{"formula": "amorphous SiO2 with 4.1 OH per nm²", "case": "Si atom (in a molecule with no bond to the surface; bonded to N and 3 C) of intact adsorbed SiMe3(NEt2), coverage 0.69 per nm²", "xc": "HSE06 ΔSCF on r2SCAN+rVV10 geometries", "remark": "its lab check passed, but had no case like this; one small patch, and a learned potential made the glass; the surface is metastable, as it has a lower form; at best metastable, as a reacted form is lower", "silicon 2p3/2 ionisation energy referred to the adsorbate-free surface's vacuum level after calibration against a single measured line [eV]": 106.09, "Si 2p3/2 chemical shift referenced to the substrate's own Si 2p3/2 line [eV]": -2.83}
{"formula": "hydrogen-passivated Si(100)-2×1 surface with a single H on every dimer atom", "case": "surface Si atom (bonded to H and 2 Si, and to Co of the adsorbate; 0.3 Å above the adsorbate-free surface's top heavy atom) beside the adsorbed product of the step Si-H* + CoCp2 → Si-Co(C5H5)* + CpH, coverage 0.85 per nm²", "xc": "PBEsol ΔSCF on r2SCAN+rVV10 geometries", "remark": "its lab check passed, but had no case like this; the product may have lower forms", "silicon 2p3/2 ionisation energy referred to the adsorbate-free surface's vacuum level after calibration against a single measured line [eV]": 104.19, "Si 2p3/2 chemical shift referenced to the substrate's own Si 2p3/2 line [eV]": 0.20}